At the r2SCAN level, V4MnRu5 in P4/mmm shows an elastic constant (C11) of 383 GPa, an elastic constant (C12) of 182 GPa, an elastic constant (C13) of 161 GPa, an elastic constant (C33) of 334 GPa, an elastic constant (C44) of 108 GPa and an elastic constant (C66) of 116 GPa.